DFT results

W2Al5 in P4/mbm by EAM (force field) → elastic constant C44 27.92 GPa, Poisson's ratio (Hill average) 0.340, longitudinal speed of sound in a polycrystal 4.446 km/s, transverse speed of sound in a polycrystal 2.188 km/s, elastic Debye temperature 274.0 K